formula & space group & case & theory & remark & surface energy σ [J m⁻²] & measured \\
\hline
bcc indium(001) slab & - & thickness t = 11.2 Å & LDA+SOC & doubtful: it includes the strain energy of another functional's geometry & 0.59 & In (phase not stated): mean surface energy 0.674 J/m² (high temperature, printed temperature unit doubtful) \\
omega-phase titanium(0001) slab & - & thickness t = 13.2 Å & MACE-MPA-0 (machine-learned potential) & - & 2.39 & Ti (P63/mmc): mean surface energy 1.7 J/m² \\
strontium hydride(311) slab & Fm-3m & thickness t = 10.6 Å & PET-OMAD-S (machine-learned potential) & - & 0.85 & - \\
corundum-type titanium(III) oxide(0001) slab & R-3c & thickness t = 9.3 Å & PBEsol & - & 1.84 & - \\
ordered MgSn0.5Si0.5N2(100) slab & I-4 & thickness t = 9.4 Å & PBEsol & - & 2.90 & - \\
CoNiGeSi(010) slab & Pmn21 & thickness t = 15.8 Å & r2SCAN & doubtful: it includes the strain energy of another functional's geometry & 2.35 & - \\
chalcopyrite magnesium silicon arsenide(110) slab & I-42d & thickness t = 10.5 Å & LDA & doubtful: it includes the strain energy of another functional's geometry & 0.81 & - \\
LaCu2Sn2(100) slab & P4/nmm & thickness t = 6.8 Å & r2SCAN & doubtful: it includes the strain energy of another functional's geometry & 1.07 & - \\
B27-titanium monoboride(010) slab & - & thickness t = 6.1 Å & PBE & doubtful: it includes the strain energy of another functional's geometry & 3.16 & - \\
Hf4ZrC2N3(010) slab & Imm2 & thickness t = 4.6 Å & PET-OMat-S (machine-learned potential) & - & 1.41 & - \\
rutile VO2 & P42/mnm & (100) surface, 6.8 Å film & MACE-MPA-0 (machine-learned potential) & - & 0.83 & - \\
Pb3SnSeTe3(110) slab & P4/mmm & thickness t = 9.7 Å & PBE & - & 0.15 & - \\
InAlSb2 & P3m1 & (11-20) surface, 8.9 Å film & MACE-MPA-0 (machine-learned potential) & - & 0.38 & - \\
L12 Ni3Fe(111) slab & - & thickness t = 6.1 Å & PBE & - & 2.00 & - \\
FeAs2 & Pnnm & (010) surface, 17.6 Å film & PBEsol & doubtful: it includes the strain energy of another functional's geometry & 1.62 & - \\
thallium bismuth selenide(11-20) slab & R-3m & thickness t = 4.3 Å & MACE-MPA-0 (machine-learned potential) & - & 0.20 & - \\
ε-titanium monoxide(10-10) slab & - & thickness t = 7.1 Å & MACE-MPA-0 (machine-learned potential) & - & 1.16 & - \\
Ga3AsSb2(100) slab & Imm2 & thickness t = 8.4 Å & WC & doubtful: it includes the strain energy of another functional's geometry & 0.58 & - \\
titanium dioxide(B) & - & (100) facet, thickness t = 11.8 Å & LDA & doubtful: it includes the strain energy of another functional's geometry & 0.95 & TiO2 (rutile, P42/mnm): mean surface energy 2.2 J/m² (calorimetry) \\
LiCoOSe(11-20) slab & R3m & thickness t = 9.4 Å & PBEsol & - & 0.99 & - \\
BAlAsBi(11-20) slab & R3m & thickness t = 7.9 Å & LDA & - & 0.85 & - \\
ordered InP0.2As0.2Sb0.6(11-20) slab & R3m & thickness t = 8.9 Å & PBEsol+D3(BJ) & doubtful: it includes the strain energy of another functional's geometry & 0.67 & - \\
PtS2 & Pnnm & (001) surface, 5.5 Å film & SevenNet-0 (machine-learned potential) & - & 0.25 & - \\
ordered TiSi0.5Ge0.5(010) slab & C2/m & thickness t = 5.4 Å & PBEsol & - & 1.84 & - \\